Computed values

- CuAl$_{2}$S$_{4}$ [P$\bar{4}$2m, No. 111]: r2SCAN formation energy -0.9 eV per atom
- Ba$_{2}$PdTeO$_{6}$ [C2/m, No. 12]: r2SCAN mean spins with what they induce (Pd) 2 μB
- V$_{3}$S [P4$_{2}$/nbc, No. 133]: r2SCAN field gradient Vzz (S) 2.09 ×10²¹ V/m², field gradient's asymmetry (S) 0.58, quadrupole coupling size (S) 3.50 MHz, highest NQR line (S) 1.85 MHz
- ZrTi4In [Cmmm]: r2SCAN interband ε2 (0.5 eV) 57, interband ε2 (0.75 eV) 44, interband ε2 (1 eV) 41, interband ε2 (1.25 eV) 40, interband ε2 (1.5 eV) 32, interband ε2 (2 eV) 25